When the polar Pca2₁ phase of ZrO2 with 12.5 cat.% Yb and compensating vacancies on 3.12% of O sites (cell and ions relaxed to zero stress, single Zr28Yb4O62 SQS cell, single-domain state, 1 along the long axis, 3 along P measured from the fluorite phase) is calculated with HSE (remark: not checked against measurements; the polar phase is strongly distorted; functionals disagree widely), the piezoelectric coefficient e33 is -0.22 C m⁻².
We ran LDA on the polar Pca2₁ phase of ZrO2 with 6.25 cat.% Gd and compensating vacancies on 1.56% of O sites ((001) thin film under 0% epitaxial strain, equal biaxial, one Zr30Gd2O63 SQS supercell, single-domain, Cartesian 1 along the longest lattice vector of the polar cell, 3 along +P with fluorite as the zero of polarization) (remark: not checked against measurements) and found that its piezoelectric coefficient e33 is -1.32 C m⁻², its piezoelectric coefficient e31 is 0.36 C m⁻², its piezoelectric coefficient e32 is -1.50 C m⁻², its piezoelectric coefficient e15 is 0.07 C m⁻² and its piezoelectric coefficient e24 is 0.97 C m⁻².